Calculations on Mo3SnS7Te (P3m1) (+0.5% uniaxial strain along [1-100]) with rVV10 yield a computed band gap of 0.00 eV.